DFT results

DD-PBE0 on HSE06 geometries predicts that Co_i in wurtzite gallium nitride [P6_3mc] (charge +1, spin 1, about C3v symmetry, nucleus: Ga with 4 N at 1.94 to 1.97 Å, 3.98 Å from the atom with the most spin, mean of 3 alike) has a quadrupole coupling eQVzz/h of ⁶⁹Ga of 8.14 MHz and a net spin on the atom (in its Voronoi cell) of 0.005 electrons. ωB97M-V//ωB97X-D3(BJ) gives the gas-phase dissociative electron attachment e⁻ + B(SiMe3)Cl2 → B(SiMe3)Cl⁻ + Cl (remark: not checked against measurements; a ground state's spin is unsure) a thermochemical threshold energy at 0 K of 4.53 eV.